Calculated properties

formula & space group & case & method & result & experiment \\
\hline
In$_{2}$Ca$_{3}$Sb$_{4}$ & Pnnm & - & SevenNet-0 (machine-learned potential) & lowest ω$_{opt}$(Γ) (< 0 if imaginary) 11.76 cm-1 & - \\
Sb2SSeTe & R3m & - & PBE+D3 & lowest ω$_{opt}$(Γ) (< 0 if imaginary) 51.56 cm-1 & - \\
Sb$_{2}$Se$_{2}$Te & R3m & +1.5% (0001) biaxial strain & PET-MAD-S 1.6+D3(BJ) (machine-learned potential) & lowest ω$_{opt}$(Γ) (< 0 if imaginary) 46.60 cm-1 & - \\
SnS2 & Fd-3m & +2% uniaxial strain along [110], other dimensions held & r²SCAN & lowest ω$_{opt}$(Γ) (< 0 if imaginary) 63.28 cm-1; mean electronic dielectric constant ε$_{∞}$ 6.330; directionally averaged long-wavelength refractive index 2.516 & unstrained SnS2 (P-3m1): electronic permittivity = 5.7 (along c, infrared reflectivity), refractive index = 2.85 (at 589 nm, middle principal value) \\
GeSi3 & Pmn21 & - & LDA & lowest ω$_{opt}$(Γ) (< 0 if imaginary) 93.96 cm-1 & - \\
ordered Sn$_{0.25}$Ge$_{0.5}$Si$_{0.25}$O$_{2}$ & C2 & - & PBEsol & lowest ω$_{opt}$(Γ) (< 0 if imaginary) 73.32 cm-1; mean electronic dielectric constant ε$_{∞}$ 2.950; directionally averaged long-wavelength refractive index 1.718 & - \\
Rh$_{3}$OsB$_{8}$ & Amm2 & - & SevenNet-l3i5 (machine-learned potential) & lowest ω$_{opt}$(Γ) (< 0 if imaginary) 134.7 cm-1 & - \\
TaGe & P6$_{3}$/mmc & - & PBE & lowest ω$_{opt}$(Γ) (< 0 if imaginary) 95.72 cm-1 & - \\